Calculated properties

compound & symmetry & case & functional & remark & result \\
\hline
Pca2_1 Hf₀.₅Zr₀.₅O₂ (001) slab in vacuum (2 cation layers) & - & polar axis c, Hf and Zr in alternate planes, 1×2 cell, with 1 × (O²⁻ added on the positive face and O²⁻ taken off on the negative face) per 53 Å² cell, faces named by its polarization as cut & r²SCAN+rVV10 & not checked against measurements; the film left that phase as it relaxed, and what it became depends on the search & relative change in interlayer spacing from the bulk value for cation layers 1 and 2 (layer 1 at the positive face of the polarisation) -10.5 % \\
isolated neutral As–Hf diatomic system & - & lowest electronic state found, relative to the separate atoms & scalar-relativistic Hartree-Fock & not checked against measurements & energy relative to the separated atoms at R = 0.8 Å 481.1 eV; energy relative to the separated atoms at R = 0.9 Å 296.1 eV \\
corundum (alumina) & - & Al interstitial, charge 0, spin 1/2, about C3 symmetry, nucleus: O with 4 Al at 1.83 to 2.02 Å, 3.67 Å from the atom with the most spin, mean of 3 alike & HSE06 & the state is in doubt & ¹⁷O A_iso -4.38 MHz; ¹⁷O dipolar hyperfine coupling T (A∥ = a_iso + 2T) -0.39 MHz; ¹⁷O quadrupole coupling constant 2.04 MHz; η 0.29; atomic spin population (Voronoi partitioning) 0.002 electrons; PAW-sphere p spin population of the atom 0.001 electrons \\
ZnInGaO4 & R3m & La on Ga's site & r2SCAN & - & shortest La–O separation, defect charge +1 2.22 Å; distance of the La atom from the lattice site, charge +1 0.18 Å; shortest La–O separation, defect charge 0 2.22 Å; distance of the La atom from the lattice site, charge 0 0.11 Å \\
Pca2_1 HfO₂ (001) slab in vacuum (3 cation layers) & - & polar axis c, with 1 × (F⁻ added on the positive face and O replaced by F on the negative face) per 26 Å² cell & one-shot HSE06 on r²SCAN+rVV10 orbitals and geometries & not checked against measurements; the k-mesh can miss a band edge & Eea relative to the bulk conduction-band edge (positively polarised face) 1.39 eV; electron affinity E_vac − EC (bulk EC, surface with negative bound polarization charge) 2.76 eV \\
vacancy left by removing one Lu atom from the Lu-terminated (010) surface of CrB-type LuSi & - & ideal cut, lowest-energy termination & r2SCAN & this method missed its lab check on pure metals' adatoms; uses lower magnetic states in which it wasn't relaxed; this ideal face wouldn't be stable in equilibrium & Em∥, migration barrier in the [001] direction 2.82 eV; sum of formation and migration energies for diffusion along [001], stoichiometric composition at 300 °C 3.27 eV; migration energy barrier transverse to [001] 2.99 eV; Arrhenius activation energy for diffusion (formation + migration) at right angles to [001], stoichiometric material at 300 °C 3.44 eV \\
Sn(NMe2)4 adsorbed on hydroxylated anatase TiO2(001), with 4.7 terminal OH per nm² & - & coverage 0.78 per nm², intact & r²SCAN+rVV10 & the real surface's reconstruction is left out & deformation energy of the surface 1.76 eV; distortion energy of the adsorbate, E_dist,ads 1.25 eV; E_int between the deformed adsorbate and surface -4.78 eV; non-local van der Waals contribution to the adsorption energy -1.08 eV \\
3C-silicon carbide & - & La on the Si site, neutral, 1 unpaired electron, 1e20 defects/cm³ & PBEsol (partly with r²SCAN force constants) + T-matrix and Boltzmann transport & the same calculation in r2SCAN missed its lab check; leaves out scattering by the defect's spin or reorientation; from a small supercell, whose images affect the defect strongly; sensitive to a small gap between the defect's levels & average rate of phonon scattering by defects at 2 THz from bond-stiffness changes alone 7.1 ns⁻¹; average rate of phonon scattering by defects at 3 THz from bond-stiffness changes alone 730 ns⁻¹; average rate of phonon scattering by defects at 4 THz from bond-stiffness changes alone 81 ns⁻¹; average rate of phonon scattering by defects at 6 THz from bond-stiffness changes alone 140 ns⁻¹; average rate of phonon scattering by defects at 8 THz from bond-stiffness changes alone 130 ns⁻¹; average rate of phonon scattering by defects at 12 THz from bond-stiffness changes alone 61 ns⁻¹ \\
gas-phase dissociative ionization e⁻ + InCl3(NCMe) → InCl3⁺ + MeCN + 2 e⁻ & - & NCMe: acetonitrile & r²SCAN-D4//ωB97X-D3(BJ) & not checked against measurements & thermochemical onset at 0 K 11.72 eV \\
hafnium monosilicide(201) surface & Pnma & outer planes as cut: HfSi/Si/Si/HfSi at depths of 0.0/0.6/0.9/1.6 Å, axes: 6.9 × 3.8 × 5.2 Å & RPBE//rev-vdW-DF2 & not checked against measurements & work function Φ 3.85 eV \\
BHCl₂* → BHCl* + Cl* on Ni(111) & - & - & r²SCAN+rVV10//rev-vdW-DF2 & the same calculation in rev-vdW-DF2 missed its lab check & activation energy from the adsorbed reactant 0.11 eV; transition-state energy relative to the gas-phase reactant -1.80 eV \\
hydroxylated (111) surface of MgO with a bridging OH coverage of 13.1 nm⁻² & - & Mg atom (bonded to 3 O of the surface) of the adsorbed product of the step O-H* + O-Mg(C5H5)* → (O)2Mg* + CpH (earlier: MgCp2 binds at O-H and loses Cp as CpH), coverage 1.09 per nm² & r²SCAN ΔSCF on r²SCAN+rVV10 geometries & its lab check passed, but had no case like this; the product may have lower forms & EB(Mg 2p3/2) − EB(substrate Mg 2p3/2) 1.71 eV; initial-state Mg 2p3/2 chemical shift referenced to the substrate signal 1.45 eV; Mg 2p3/2 core-level shift from the substrate line (final-state part only) 0.26 eV \\
amorphous In-Ga-Zn oxide (In:Ga:Zn = 1:1:2) & - & O atom (neighbours Ga at 1.85 Å (which has 4 O), Zn at 1.99 Å (4 O), Zn at 2.04 Å (4 O), Zn at 2.22 Å (4 O); 2.37 Å from the defect) at interstitial H (charge -1; as H on metal; nearest metals Zn at 1.7 Å, In at 1.9 Å, Zn at 2.3 Å, Zn at 2.9 Å and Ga at 3.1 Å) & r2SCAN & such values missed their lab check; a learned potential made the glass; usually not the lowest form at this charge; includes a lasting rearrangement of the glass & NQCC C_Q for ¹⁷O -3.50 MHz; quadrupole asymmetry parameter η 0.74 \\
the reaction HCO* → CO* + H* on Si-terminated NbSi2(10-12) & - & - & rev-vdW-DF2 & not checked against measurements & reaction energy at infinite separation of the adsorbed species -0.23 eV \\
polar orthorhombic (Pca21) HfO₂ with Dy on 12.5% of the cation sites and compensating vacancies on 3.12% of the O sites & - & stress-free, one quasi-random Hf28Dy4O62 cell, uniform polarization reversal with the polar and spacer layers swapping roles & LDA & the same calculation in r2SCAN+rVV10 missed its lab check; real films switch at far lower fields & intrinsic coercive field from the maximum slope of the switching path, forward 8.2 MV/cm; intrinsic Ec from the steepest slope of the path (backward) 3.0 MV/cm \\
the gas-phase reaction BMeCl2 → BMeCl + Cl & - & - & PBE0-D3(BJ) & not checked against measurements & bond dissociation energy at 298 K (as an enthalpy) 500.9 kJ mol⁻¹; reaction entropy at a temperature of 298 K and a pressure of 1 bar 147 J/(mol K) \\
the gas-phase dissociation SiF2(SH)⁻ → SiF(SH)⁻ + F & - & - & ωB97M-V//ωB97X-D3(BJ) & not checked against measurements & ΔE_diss(0 K) 6.41 eV \\
gaseous TaBr4⁻ & - & triplet, anion of: tantalum tetrabromide & ωB97X-D3(BJ) & - & vibrational zero-point energy 0.073 eV; harmonic wavenumber of the lowest-frequency vibration 28 1/cm; highest harmonic vibrational frequency 247 1/cm \\
SiO₂ on Si₀.₅Ge₀.₅(001) pseudomorphic to Si & - & O atom (bonded to 2 Si at 1.61 to 1.68 Å with an angle of 134°; 3.3 Å from the defect's centre; 0.8 Å into the amorphous SiO2 from the interface) at a Si dangling bond (backed by two Si and one Ge) (charge -1; 0.5 Å into the Si0.5Ge0.5 from the interface) in a stack & HSE06 & one small model of the interface; the alloy is an ordered stand-in & ground-state IAO charge of O -0.90 e \\
Σ41 (910)[001] symmetric tilt grain boundary in fcc Cu & - & - & RPBE & not checked against measurements; may depend on the cell's size & W_sep (work of separation) 2.03 J/m^2 \\
Ni at the Σ3 (111)[1-10] symmetric tilt grain boundary in bcc W & - & substituting on the most compressed W site, one solute atom per 0.70 nm² & r2SCAN & this method missed its lab check & segregation energy relative to a substitutional site in bulk W (negative = favorable segregation) -1.79 eV \\
shorted FeCAP made of (001)-oriented Pca21 Hf₀.₅Zr₀.₅O₂ and Mo(110) electrodes & - & 8 cation planes thick, ordered alloy, bcc Mo strained to fit the film, abrupt single-domain model, polarization counted from cubic fluorite, with Ta in place of all the outermost cations and 1/2 O added for each outermost cation at its top interface & PBEsol on r²SCAN+rVV10 geometries & not checked against measurements & ΦBn(P↑) − ΦBn(P↓), averaged over both interfaces -0.28 eV; up-polarity energy with respect to down polarity -0.44 J/m^2 \\
(101) surface of α-cristobalite SiO₂ with 4.9 Q³ silanols/nm² & - & band of the O-H stretch of OH bonded to Si (one mode per cell) at the reacting site after the step O-H* + SiH3(NiPr2) → O-SiH3* + HNiPr2, 1.6 nm² cell & rev-vdW-DF2 & not checked against measurements; the product may have lower forms & per-cell infrared absorption intensity for light polarized normal to the surface 24 km/mol \\
(111) face of silicon with Cl at a coverage of 2.6 nm⁻² substituting for H in an original termination of one H per outermost atom & - & recoil ejection of Cl from the surface, kick along the outward normal to the Cl atom, which has 1 Cl-Si bond to the surface and is outermost, 1.15 nm² cell at 0 K & r2SCAN & this method missed its lab check on differences between elements' cohesive energies & neutral Cl removal energy at frozen geometry 4.14 eV \\
thermal ALD Ru on Ru(101̄5), pulse sequence Ru(Cp)2 → HCOOH & - & doses: 10 Pa for 2 s then 100 Pa for 10 s, with 5 s purges & a mean-field microkinetic model on RPBE//rev-vdW-DF2 (worse than guessing on published processes) & this model missed its lab check; every site acts as a step edge in the model; the precursor already loosens a ligand as it lands; the model has no sink for the precursor's carbon, so any that stays limits growth; no growth of Ru, with solid C favoured; that may be false, as this functional puts deposition too far uphill; deposition starts late, within 200 more cycles & net Ru loading per cycle at T = 400 °C 0.00 atoms/nm² \\
the gas-phase reaction Nb(NEt2)5 + H2O → Nb(NEt2)4(OH) + HNEt2 & - & - & ωB97M-V//PBE0-D3(BJ) & not checked against measurements & reaction enthalpy at 298 K -60.0 kJ mol⁻¹; ΔG (298 K, 1 bar) -79 kJ mol⁻¹; ΔG (500 K, 1 bar) -92 kJ mol⁻¹; ΔG (700 K, 1 bar) -104 kJ mol⁻¹ \\
reaction Ti(cyclo[CCHCHCHCH])(N(CH3)2)3* → Ti(N(CH3)2)3* + cyclo[CCHCHCHCH]* on Si-terminated TiSi(210) (axes b < c < a) & - & - & r²SCAN+rVV10//rev-vdW-DF2 & the same calculation in rev-vdW-DF2 missed its lab check & activation energy from the adsorbed reactant 0.99 eV \\
H-passivated Si₀.₅Ge₀.₅(100)-2×1 (one H on every dimer atom) after an uptake of 0.8 HCl/nm² & - & recoil ejection of GeH2 from the surface, kick along the outward normal to the group GeH2 as a whole, which has 1 Ge-Si and 1 Ge-Ge bonds to the surface and whose Ge lies 1.76 Å below the highest atom, 1.22 nm² cell at 0 K & PBEsol on r²SCAN geometries & not checked against measurements & energy to remove a neutral GeH₂ fragment to infinity without any relaxation 4.35 eV \\
a-Al₂O₃ on a-InGa₃Zn₂O₈ & - & model's 4 O atoms bonded to two Ga, one In and one Zn in the amorphous InGa3Zn2O8 in a stack & PBEsol on HSE06 geometries & atoms' shifts narrowly missed their lab check; one small model of the interface & average O 1s binding-energy shift in the initial-state approximation, referenced to the mean of the oxygen atoms inside the amorphous InGa₃Zn₂O₈ 0.18 eV; lowest value of the initial-state O 1s core-level shift (CLS) with the mean line inside the a-InGa₃Zn₂O₈ layer taken as zero -0.28 eV; max. initial-state O 1s BE shift (vs. mean BE inside the a-InGa₃Zn₂O₈) 0.60 eV \\
gas-phase dissociative ionization e⁻ + BuPO3H2 → CH3CHCH2CH2P(O)(OH)2 + H⁺ + 2 e⁻ & - & parent molecule: butylphosphonic acid & r²SCAN-D4//ωB97X-D3(BJ) & not checked against measurements & thermochemical onset at 0 K 17.53 eV \\
amorphous multicomponent oxide with In, Ga and Zn cations in a mole ratio of 4:2:3 & - & O atom (bonded to 1 In and 2 Ga at 1.84 to 2.21 Å), defect-free, quenched sample 1 & r²SCAN with semicore states & such values missed their lab check; a learned potential made the glass & NQCC C_Q for ¹⁷O -4.79 MHz \\
isolated neutral Ar–Sr diatomic system & - & lowest electronic state found, relative to the separate atoms & scalar-relativistic Hartree-Fock & not checked against measurements & energy relative to the separated atoms at R = 0.25 Å 7550.5 eV; energy relative to the separated atoms at R = 0.3 Å 4943.5 eV; energy relative to the separated atoms at R = 0.35 Å 3436.8 eV; energy relative to the separated atoms at R = 0.4 Å 2482.7 eV; energy relative to the separated atoms at R = 0.45 Å 1771.7 eV; energy relative to the separated atoms at R = 0.5 Å 1291.4 eV \\